DFT results

Task: estimate the AMSET without the carriers' screening of phonons (r2SCAN's bands fitted to HSE06's, with spin-orbit coupling) result for columbite-type ZnV2O6.
Answer: fraction of electron scattering due to polar phonons in the pure crystal at 900 K 99 %, AMSET peak σS² along the most favourable axis divided by σS² along the least favourable axis at equal n-type doping and 900 K 2.4, maximum n-type power factor along the best axis at 900 K (AMSET) 1.7 μW/(cm K²), electrical conductivity at an electron concentration of 10¹⁹ cm⁻³ and 900 K (AMSET) 0.00 S/cm and AMSET-calculated mobility at 900 K for an electron concentration of 10¹⁹ cm⁻³ 0.0 cm2/V·s